First-principles data

formula & symmetry & functional & result \\
\hline
CsKLa₂O₄ & P-6m2, #187 & PET-OMat-S+D3(BJ) (machine-learned potential) & elastic stiffness c44 16.56 GPa; polycrystalline Poisson's ratio ν (Hill average) 0.299; longitudinal wave velocity of the polycrystalline aggregate 4.494 km s⁻¹; transverse sound velocity vt of the polycrystalline aggregate 2.408 km s⁻¹; θD from elastic constants 296.4 K \\
Ni₄Ag & R-3m, #166 & EAM (force field) & elastic stiffness c44 34.69 GPa; polycrystalline Poisson's ratio ν (Hill average) 0.337; longitudinal wave velocity of the polycrystalline aggregate 4.499 km s⁻¹; transverse sound velocity vt of the polycrystalline aggregate 2.232 km s⁻¹; θD from elastic constants 322.0 K \\
InAl₂PAs₂ & I-4m2, #119 & GFN1-xTB (tight binding) & elastic stiffness c44 12.87 GPa; polycrystalline Poisson's ratio ν (Hill average) 0.383; calculated Vickers hardness (empirical relation) 2.490 GPa; longitudinal wave velocity of the polycrystalline aggregate 4.564 km s⁻¹; transverse sound velocity vt of the polycrystalline aggregate 1.991 km s⁻¹; θD from elastic constants 234.5 K \\
MgScZnNi & F-43m, #216 & HISS & elastic stiffness c44 57.06 GPa; polycrystalline Poisson's ratio ν (Hill average) 0.288; longitudinal wave velocity of the polycrystalline aggregate 5.380 km s⁻¹; transverse sound velocity vt of the polycrystalline aggregate 2.936 km s⁻¹; θD from elastic constants 385.3 K \\
Ti₈CuRuRh₂ & I4/mmm, #139 & PET-MAD-S 1.6 (machine-learned potential) & elastic stiffness c44 88.81 GPa; polycrystalline Poisson's ratio ν (Hill average) 0.294; longitudinal wave velocity of the polycrystalline aggregate 5.717 km s⁻¹; transverse sound velocity vt of the polycrystalline aggregate 3.086 km s⁻¹; θD from elastic constants 413.6 K \\
HfFe5 & F-43m & HSE & elastic stiffness c44 90.42 GPa; largest local spin magnetic moment μ_spin 3.165 μB; polycrystalline Poisson's ratio ν (Hill average) 0.263; longitudinal wave velocity of the polycrystalline aggregate 5.416 km s⁻¹; transverse sound velocity vt of the polycrystalline aggregate 3.073 km s⁻¹; θD from elastic constants 423.5 K \\
YSi₂TaO₈ & I-4m2, #119 & MACE-MPA-0 (machine-learned potential) & elastic stiffness c44 76.46 GPa; polycrystalline Poisson's ratio ν (Hill average) 0.307; longitudinal wave velocity of the polycrystalline aggregate 7.494 km s⁻¹; transverse sound velocity vt of the polycrystalline aggregate 3.953 km s⁻¹; θD from elastic constants 584.3 K \\
TiNi₂As₂ & P-3m1, #164 & PET-OMat-S (machine-learned potential) & elastic stiffness c44 35.30 GPa; polycrystalline Poisson's ratio ν (Hill average) 0.362; longitudinal wave velocity of the polycrystalline aggregate 5.214 km s⁻¹; transverse sound velocity vt of the polycrystalline aggregate 2.426 km s⁻¹; θD from elastic constants 328.2 K \\